Computed values

reaction Ru(Me-amd)* → Ru(CH3NC(CH2)NCH3)* + H* on Ru(10-11), Me-amd: N,N'-dimethylacetamidinate
functional: rev-vdW-DF2
remark: this method missed its lab check
energy barrier for the surface reaction from the adsorbed initial state: 0.37 eV